Calculated properties

- Ba2SrTe3 in P-3m1, conduction electrons: HSE06+SOC Seebeck coefficient at 900 K (doping 1e+18 per cm³) -626 μV/K, Seebeck coefficient at 900 K (doping 1e+19 per cm³) -428 μV/K, Seebeck coefficient at 900 K (doping 1e+20 per cm³) -235 μV/K, Seebeck coefficient at 900 K (doping 1e+21 per cm³) -76 μV/K